DFT results

We ran rev-vdW-DF2 on the elementary step HCHO* → HCO* + H* on CO-covered Mo(110) with 12.5 preadsorbed CO per nm² (1.12 nm² surface supercell) (remark: the barrier may be too high, as the path starts above the reactants' lowest state) and found that its TS C···H distance (bond cleavage) is 1.57 Å, its abs(ν<sub>imag</sub>) at the TS, rigid slab is 576 cm-1, its net Bader charge of the adsorbate at the transition state is -0.76 e and its ΔZPE‡ (forward) is -0.18 eV.
When the H-transfer step from adsorbed CHCHCCHCHCHO to the Rh(100) surface, CHCHCCHCHCHO* → CHCHCCHCHCO* + H* is calculated with rev-vdW-DF2, the TS C···H distance (bond cleavage) is 1.49 Å, the abs(ν<sub>imag</sub>) at the TS, rigid slab is 679 cm-1, the net Bader charge of the adsorbate at the transition state is -0.88 e and the ΔZPE‡ (forward) is -0.11 eV.
When dissociation of adsorbed CH<sub>3</sub>C(CH<sub>2</sub>)NH<sub>2</sub> into CH<sub>2</sub>C(CH<sub>2</sub>)NH<sub>2</sub>* and H* on Al-terminated NiAl(100) is calculated with rev-vdW-DF2 (remark: a much lower path may exist), the TS C···H distance (bond cleavage) is 1.40 Å, the abs(ν<sub>imag</sub>) at the TS, rigid slab is 892 cm-1, the net Bader charge of the adsorbate at the transition state is -1.08 e and the ΔZPE‡ (forward) is -0.16 eV.
When the reaction Ir(C2H4)2(acac)* → Ir(CH3C(O)CC(CH3)O)(C2H4)2* + H* on Ir(111) precovered with 15.5 Zn per nm² (1.61 nm² cell, acac: acetylacetonate) is calculated with rev-vdW-DF2 (remark: the barrier may be far too high, as the path may not begin at the reactant's lowest pose), the TS C···H distance (bond cleavage) is 1.77 Å, the abs(ν<sub>imag</sub>) at the TS, rigid slab is 763 cm-1, the net Bader charge of the adsorbate at the transition state is -1.30 e and the ΔZPE‡ (forward) is -0.26 eV.